{"compound": "interstitial O2 molecule in a-GaZnO with Ga:Zn = 1:5", "system": "at a site beside a void where it rests at charge 0 as a triplet O2 molecule, with O bonded to Zn at 2.49 Å, and O bonded to no metal", "method": "r²SCAN", "remark": "a learned potential made the glass; not checked against measurements, and a related check on crystals missed; one site in one model", "(0/2-) thermodynamic transition level below the conduction band edge [eV]": 0.23, "(0/-) thermodynamic transition level below the conduction band edge [eV]": 0.27, "(-/2-) thermodynamic transition level below the conduction band edge [eV]": 0.19}
{"compound": "otherwise hydrogen-covered silicon (110) face", "system": "band of the bend of SiH bonded to Ge and two Si (2 modes per cell) at the reacting site after the step SiH2Cl2(g) → SiH2Cl* + Cl* (at two bonded surface atoms (bare Ge and bare Ge)), 1.3 nm² cell", "method": "r²SCAN+rVV10", "remark": "the product may have lower forms", "minimum harmonic wavenumber among the band's modes [cm-1]": 620, "harmonic frequency ω of the band's highest-frequency mode [cm-1]": 634}
{"compound": "Cu(111) (clean surface)", "system": "MoO2Cl2 adsorbed on a full inhibitor layer of butanethiol (bound by BuSH → C4H9S* + ½ H2; 6.1 per nm²), 1.48 nm² cell, gas at 10 Pa", "method": "transition-state theory on r²SCAN+rVV10", "remark": "not checked against measurements; with estimated vibrations", "log10 of the equilibrium fractional coverage by the intact molecule at 400 °C, ignoring reactions": -9.2}
{"compound": "2H-MoSe2", "space_group": "P63/mmc", "system": "interstitial Ni", "method": "r²SCAN+rVV10 with HSE06 band edges", "remark": "a lower state may be missing; a further charge may be stable", "maximum stable charge state, q_max [e]": 1, "lowest stable charge state [e]": 0.00}
{"compound": "zinc blende CoN", "method": "r²SCAN+rVV10//rev-vdW-DF2", "remark": "not checked against measurements; has imaginary modes", "ΔGf(200 °C) from Co(s) and N2(g, 1 bar), harmonic approximation [eV/atom]": 0.263, "ΔGf(300 °C) from Co(s) and N2(g, 1 bar), harmonic approximation [eV/atom]": 0.303, "ΔGf(400 °C) from Co(s) and N2(g, 1 bar), harmonic approximation [eV/atom]": 0.342}
{"compound": "bare Ir(111) slab", "system": "C atom (in C2H5; bonded to 2 H and C, and to Ir of the surface; one of 2 alike) of the adsorbed product of the step ZnEt* → Zn* + Et* (earlier: ZnEt2 dissociates at its bond to Et), coverage 0.98 per nm²", "method": "r²SCAN+rVV10", "remark": "the product may have lower forms", "r(C-H) [Å]": 1.09, "C–C bond length [Å]": 1.51, "adsorbate–surface C–Ir bond length [Å]": 2.12, "height above the topmost non-hydrogen atom of the adsorbate-free surface [Å]": 2.3}
{"compound": "adsorbate-free Ru(0001) surface", "system": "ordered monolayer of the thiol C8H18S (R-SH → RS* + ½ H2, R = octyl), 5.29 molecules per nm², 1 per cell", "method": "optB88-vdW on rev-vdW-DF2 geometries", "remark": "not checked against measurements; noisy by about 0.05 eV", "bare-substrate work function [eV]": 5.32}
{"compound": "the reaction Al(N(CH3)2)* → Al* + N(CH3)2* on Mo(110)", "method": "optB88-vdW//rev-vdW-DF2", "remark": "the same calculation in rev-vdW-DF2 missed its lab check", "activation energy from the adsorbed reactant [eV]": 0.56}
{"compound": "pristine Cu2O(111)", "system": "ordered monolayer of the carboxylic acid C12H24O2 (R-COOH → RCOO* + H*, R = undecyl, H* on a surface anion), 4.84 molecules per nm², 3 per cell", "method": "rev-vdW-DF2", "remark": "this kind of calculation missed its lab check; a non-stoichiometric surface may be more stable; not every molecule is bonded to the surface; protons moved, so the layer isn't quite the equation's product; includes a rearrangement of the surface", "SAM thickness (uncoated surface's top atom to molecules' top atom, H atoms excluded) [Å]": 14.3}
{"compound": "gaseous WO2(NMe2)2", "system": "name: bis(dimethylamido)dioxotungsten", "method": "ωB97M-V//ωB97X-D3(BJ)", "remark": "not checked against measurements", "vertical ionisation energy (VIE) [eV]": 8.44, "AIE [eV]": 8.22, "adiabatic electron affinity [eV]": 0.63, "vertical photodetachment energy of the anion [eV]": 1.74}
{"compound": "[Cu(C2H8N2)(H2O)]⁺(aq)", "system": "distorted trigonal planar, singlet, ligand bound by 2 amine N; ligand, in any protonation state: ethylenediamine", "method": "B3LYP-D4/C-PCM with no outer waters", "harmonic wavenumber of the highest-frequency mode [cm-1]": 3823}
{"compound": "monoclinic HfO2", "system": "Si-F pair (Si_Hf–F_O), charge -1, on the O site with 4 Hf at 2.14 to 2.25 Å, atom: Hf with 6 O at 2.00 to 2.20 Å and 1 F at 2.17 Å, 2.2 Å from the defect", "method": "r²SCAN ΔSCF", "remark": "such values missed their lab check, which had only other elements; the frozen core may make Hf's shifts 10 to 20% too large", "Hf 4f core-level shift relative to the perfect crystal [eV]": -0.26, "initial-state contribution to the Hf 4f core-level shift relative to the perfect crystal [eV]": -0.11, "ΔEB(Hf 4f) due to final-state effects (vs. the pristine host) [eV]": -0.15}
{"compound": "RuF* on mixed Ru/Si-terminated RuSi(110) (CsCl structure)", "method": "RPBE//rev-vdW-DF2", "remark": "the same calculation in rev-vdW-DF2 missed its lab check", "E_f [reference phases: Ru(s), HF(g), H2(g)] [eV]": 0.85}
{"compound": "interstitial H defect in the near-interface region of an amorphous HfO2/monolayer MoS2 stack", "system": "0.3 Å into the monolayer MoS2 from interface 1, bonded to 1 O at charge +1, bonded to 1 Hf at charge -1", "method": "HSE06+D3(BJ)", "remark": "one site in one model; this method missed its lab check", "isotropic HFCC (95Mo) of the atom with the largest spin population, charge state 0 [MHz]": 41.2}
{"compound": "wurtzite BeO", "system": "missing O atom (v_O), charge -2, atom: Be with 3 O at 1.72 to 2.24 Å and 3 Be at 2.03 to 2.23 Å, 1.2 Å from the defect", "method": "HSE06 ΔSCF on r²SCAN geometries", "remark": "such values missed their lab check, which had only other elements", "Be 1s core-level shift relative to the perfect crystal [eV]": -2.85}
{"compound": "CuAu-I ordered In0.5Ga0.5As", "space_group": "P-4m2, tetragonal", "system": "missing Ga atom (v_Ga), net spin 1 μB at charge -2 and 0 μB at charge -3", "method": "DD-r²SCAN", "remark": "such barriers missed their lab check, and real ones can be far lower", "electron capture barrier Eb (classical, CCD, initial charge state q = -2) [eV]": 0.02}
{"compound": "O_i in a-In-Zn-O (In:Zn = 1:5)", "system": "at a site where it rests at charge 0 as a peroxide ion, with O bonded to In at 2.16 Å, In at 2.21 Å, and O bonded to Zn at 1.97 Å, Zn at 2.00 Å", "method": "HISS", "remark": "a learned potential made the glass; not checked against measurements, and a related check on crystals missed; a single hole may be bound too weakly; one site in one model; a lower form of another sort isn't counted", "(0/-) thermodynamic transition level below the conduction band edge [eV]": 0.89, "(-/2-) thermodynamic transition level below the conduction band edge [eV]": 1.51, "(0/-) thermodynamic transition level above the valence band edge [eV]": 1.97, "(-/2-) thermodynamic transition level above the valence band edge [eV]": 1.35}
{"compound": "w-AlN", "system": "native Al interstitial (Al_i), in its lowest form at each charge", "method": "HSE06", "remark": "not checked against measurements", "defect level E(+3/+1) − Ev, hydrostatic strain with ΔV/V₀ = -1.5% [eV]": 3.747, "defect level E(+3/+1) − Ev, hydrostatic strain with ΔV/V₀ = +1.5% [eV]": 3.584, "defect level E(+3/+1) − Ev, (001) biaxial strain of -2% [eV]": 3.689, "defect level E(+3/+1) − Ev, (001) biaxial strain of +2% [eV]": 3.585, "thermodynamic transition level (+3/+1) relative to the valence band maximum, uniaxial stress along [100] giving -1% strain, energetically preferred orientation [eV]": 3.670, "thermodynamic transition level (+3/+1) relative to the valence band maximum, uniaxial stress along [100] giving +1% strain, energetically preferred orientation [eV]": 3.627}
{"compound": "gaseous MoO2(OiPr)⁺", "system": "singlet, cation of: isopropoxodioxomolybdenum", "method": "ωB97X-D3(BJ)", "ZPE [eV]": 2.872}
{"compound": "isolated slab with 5 metal-atom layers built from bulk ferroelectric Pca21 ZrO2 in the (111) orientation", "system": "polar axis c, bare", "method": "LDA on r²SCAN+rVV10 geometries", "remark": "not checked against measurements", "E(parent bulk) − E(monoclinic P21/c bulk) [meV per cation]": 40.1, "vacuum level on the side the polarization points toward minus that on the opposite side [eV]": -1.32}
{"compound": "Al(CH3)2BrCl adsorbed on Al/Sc-terminated Al3Sc(111)", "method": "rev-vdW-DF2", "d_min(Br–Sc), adsorbate Br to surface Sc [Å]": 2.83, "d_min(Cl–Sc), adsorbate Cl to surface Sc [Å]": 2.61, "internal Al-Br bond length of the adsorbate [Å]": 2.58, "internal Al-C bond length of the adsorbate [Å]": 1.95, "internal Al-Cl bond length of the adsorbate [Å]": 2.30}
{"compound": "gaseous AlMe2(nPr)", "system": "name: dimethyl(propyl)aluminium", "method": "ωB97M-V//ωB97X-D3(BJ)", "remark": "the ion is at best metastable", "rms radius of the anion orbital holding the extra electron after geometry relaxation [Å]": 2.6}
{"compound": "Si(001) with an overlayer of Si4O5N2", "system": "Si atom (bonded to 3 Si at 2.35 to 2.45 Å; 2.4 Å from the defect's centre; 3.3 Å into the Si from the interface) at a Si vacancy (charge -1; spin moment 1 μB; 1.8 Å into the Si from the interface) in a stack", "method": "r²SCAN ΔSCF on HSE06 geometries", "remark": "atoms' shifts narrowly missed their lab check; one small model of the interface; the mean of any spin-split line; the frozen core made Si's shifts 12% too large in test molecules", "ΔEB(Si 2p) relative to the same atom in the defect-free system [eV]": -1.32}
{"compound": "a-Si3N4 surface bearing 4.3 NH2 groups and 4.3 NH groups per nm²", "system": "reaction N-H* + SiH3(NSi2H6) → N-SiH2(NSi2H6)* + H2, 1.16 nm² cell, gas at 10 Pa", "method": "transition-state theory on HSE06-D3(BJ)//r²SCAN+rVV10", "remark": "r2SCAN+rVV10 missed its lab check on sticking probabilities; a lower path may exist; an unconfirmed saddle; its edge-sharing tetrahedra may be unusually reactive; one patch of a glass that a learned potential made; the slab has a lower form; with estimated vibrations", "Arrhenius parameter Ea for the rate constant from the adsorbed state at 250 °C [eV]": 0.93, "log10(k/s⁻¹) from the adsorbed state at 250 °C": 3.1, "decadic logarithm of the reverse reaction rate constant, k in s⁻¹, at 250 °C": -1.9, "log10 of the reactive uptake coefficient at 250 °C": -6.7}
{"compound": "amorphous In-Ga-Zn-O (In:Ga:Zn = 1:2:1)", "system": "O atom (bonded to 1 In and 2 Ga; 3.81 Å from the defect) at interstitial H (charge +1; as a hydroxyl; nearest metals Zn at 2.5 Å, Zn at 2.5 Å, Zn at 2.5 Å, Ga at 3.2 Å and Ga at 3.2 Å)", "method": "LAK on r²SCAN geometries", "remark": "such values missed their lab check; a learned potential made the glass", "¹⁷O C_Q [MHz]": 5.27}
{"compound": "wurtzite AlN with 16.7% Sc on the cation sublattice, the Sc atoms filling neighboring basal planes in turn", "system": "stress-free, Al40Sc8N48 cell, single domain", "method": "r²SCAN", "piezoelectric modulus e33 [C m⁻²]": 1.50, "piezoelectric modulus e31 [C m⁻²]": -0.53, "piezoelectric modulus e15 [C m⁻²]": -0.34, "e31,f piezoelectric coefficient of a substrate-clamped film [C m⁻²]": -1.09}
{"compound": "CsCl-type NiAl(110) / 4 atomic planes of bcc W(110) / CsCl-type NiAl(110) junction", "system": "listed from the bottom up, matched at 4:6:4 surface cells, strained by up to 2.9%, each crystal's close-packed rows turned from the last one's by 16° then 16°", "method": "GGA-PBEsol", "remark": "the same calculation in r2SCAN missed its lab check; an idealized interface", "adhesion energy Wad between the W film and the top NiAl [J/m2]": 4.20}
{"compound": "gaseous trimethylsilane (SiHMe3)", "system": "Si atom (bonded to H and 3 C), isolated molecule", "method": "HSE06 ΔSCF on r²SCAN+rVV10 geometries", "vacuum-referenced Si 2p3/2 core-level binding energy calibrated against one experimental peak [eV]": 105.98, "silicon 2p3/2 core-electron binding energy shift (ΔCEBE) from Si bonded to 4 H in gaseous SiH4 [eV]": -1.12}
{"compound": "hafnon (HfSiO4)", "system": "La hopping between interstitial positions, path: the lowest for long-range travel along one line, charge +3", "method": "r²SCAN", "remark": "a rival form or path lies close; not checked against measurements", "energy barrier to migration with the cell volume changed hydrostatically by -1.5% [eV]": 1.807, "energy barrier to migration with the cell volume changed hydrostatically by +1.5% [eV]": 1.614, "Em at -2% biaxial (001) in-plane strain [eV]": 2.605, "Em at +2% biaxial (001) in-plane strain [eV]": 0.610, "Em under [100] uniaxial stress at -1% strain (most favourable orientation) [eV]": 1.851, "Em under [100] uniaxial stress at +1% strain (most favourable orientation) [eV]": 1.383}
{"compound": "interlayer of chlorine (8 atoms/nm²) sandwiched between Si-terminated (111) surfaces of fluorite-structure NiSi2", "system": "listed from the bottom up, close-packed rows parallel, the two leads aligned", "method": "r²SCAN + Landauer transport", "remark": "this method missed its lab check on sharp joins of pure metals; an idealized interface", "AR [fΩ m²]": 55.0, "⟨R⟩, average electron reflection probability [%]": 96.9, "G/A (Landauer) [×10¹⁵ S/m²]": 0.01763}
{"compound": "CrB4", "space_group": "Immm", "system": "r2SCAN structure, axes a < b < c", "method": "GGA-PBEsol", "remark": "the lattice has imaginary phonons at 295 K in one or more functionals", "product of bulk resistivity and electron mean free path for current along a, with constant mean free path [×10⁻¹⁶ Ω m²]": 82.3, "resistivity–mean free path product for transport along b, constant-λ approximation [×10⁻¹⁶ Ω m²]": 22.7, "ρ₀λ product along c (constant mean free path approximation) [×10⁻¹⁶ Ω m²]": 30.7, "ρλ product (constant mean free path, from the direction-averaged conductivity) [×10⁻¹⁶ Ω m²]": 33.7}
{"compound": "Ge(100)-(2×1) slab, one SH plus one H per dimer, every SH on the same row side", "system": "etch step (*Ge)2(*GeH)Ge(SH) + HF(g) + HF(g) → (*Ge)2(*GeH)GeF + HF(g) + H2S(g) (HF replacing SH, with a second HF as the proton's relay), at a site where one Ge atom starts bonded to S at 2.26, Ge at 2.45, Ge at 2.46, Ge at 2.50 Å, 1.28 nm² cell", "method": "HSE06-D3(BJ)//r²SCAN+rVV10", "remark": "not checked against measurements", "total binding energy of the two co-adsorbed molecules before reaction (negative if bound) [eV]": -0.80, "ΔE (separated reactants → separated products) [eV]": 0.34, "ΔE from separated reactants to adsorbed products, prior to desorption [eV]": -0.42, "E_des of both gaseous products [eV]": 0.77}